DFT results

According to DFT (r2SCAN), KPtTl (space group Pnma, orthorhombic) has a formation energy of -0.2 eV per atom.
According to r2SCAN+rVV10, NaBaLaI3Br3 (space group P-6) has a formation energy of -2.0 eV per atom.
According to r2SCAN+rVV10, Rb2NaInI6 (space group Fm-3m, cubic) has a formation energy of -1.2 eV per atom.
According to r2SCAN+D4, LiAg(CO3)2 (space group P-1) has a formation energy of -1.3 eV per atom.
At the DFT (r2SCAN) level, CsZnInTe3 (space group Pmn21, orthorhombic) shows a formation energy of -0.7 eV per atom.
At the DFT (r2SCAN) level, CaCuZn4 (space group P-6m2) shows a formation energy of -0.3 eV per atom.
At the DFT (r2SCAN) level, BaSiO3 (space group P212121) shows a formation energy of -3.2 eV per atom. In experiments on it, the formation enthalpy is -1623.6 kJ/mol (298 K).
According to vdW-DF3-opt2, Zr2H2O3 (space group R-3m, rhombohedral) has a formation energy of -2.4 eV per atom.
According to r2SCAN+rVV10, YCuOSe (space group P4/nmm, tetragonal) has a formation energy of -2.2 eV per atom.
According to DFT (r2SCAN), BNTe (space group P321, trigonal) has a formation energy of -0.9 eV per atom.
At the r2SCAN+rVV10 level, Bi4HgSe7 (space group C2/m, monoclinic) shows a formation energy of -0.4 eV per atom.
According to DFT (r2SCAN), LiMg2Ga (space group Fm-3m, cubic) has a formation energy of -0.2 eV per atom.
According to DFT (r2SCAN), LaAl2Ge2 (space group P-3m1, trigonal) has a formation energy of -0.6 eV per atom.
According to DFT (r2SCAN), LiYCu2Al2 (space group Cmmm, orthorhombic) has a formation energy of -0.4 eV per atom.
At the r2SCAN+rVV10 level, Mg2CdAs2 (space group I-42d, tetragonal) shows a formation energy of -0.5 eV per atom.
At the r2SCAN+rVV10 level, RbNa2Bi (space group P63/mmc, hexagonal) shows a formation energy of -0.4 eV per atom.
According to DFT (r2SCAN), cesium magnesium bromide (space group Pm-3m, cubic) has a formation energy of -1.9 eV per atom.
At the DFT (PBEsol) level, Li2PtP (space group P63/mmc, hexagonal) shows a formation energy of -0.7 eV per atom.
According to DFT (r2SCAN), Hf2CoCuSn2 (space group I-42d, tetragonal) has a formation energy of -0.4 eV per atom.
According to DFT (PBE), RbCu2Si (space group P-6m2, hexagonal) has a formation energy of 0.0 eV per atom.
At the DFT (r2SCAN) level, Zr3Ni16Ru4P6 (space group R3m, rhombohedral) shows a formation energy of -0.6 eV per atom.
According to r2SCAN+rVV10, TlCaF3 (space group C2/m) has a formation energy of -3.3 eV per atom.
According to DFT (r2SCAN), TiNiBe2 (space group P4/mmm, tetragonal) has a formation energy of -0.3 eV per atom.
According to r2SCAN+rVV10, CsAlAs2O7 (space group P21/c) has a formation energy of -2.0 eV per atom.
At the DFT (r2SCAN) level, K2Pt (space group I4/mcm, tetragonal) shows a formation energy of 0.0 eV per atom.
According to hybrid DFT (HSE06), magnesium orthostannate (space group Cmmm, orthorhombic) has a formation energy of -2.2 eV per atom.
At the rev-vdW-DF2 level, Na2ZrBr6 (space group P-31m) shows a formation energy of -1.5 eV per atom.
According to r2SCAN+rVV10, ordered LiBa0.5Sr0.5Bi (space group P-3m1, trigonal) has a formation energy of -1.0 eV per atom.
According to DFT (r2SCAN), CoAsS (space group Pmn21) has a formation energy of -0.5 eV per atom.
At the DFT (r2SCAN) level, AcAg (space group Pm-3m, cubic) shows a formation energy of -0.3 eV per atom.
At the DFT (r2SCAN) level, Y3Co2Ge3 (space group Cmcm, orthorhombic) shows a formation energy of -0.7 eV per atom.
According to DFT (r2SCAN), Ba3WO6 (space group R-3) has a formation energy of -2.9 eV per atom.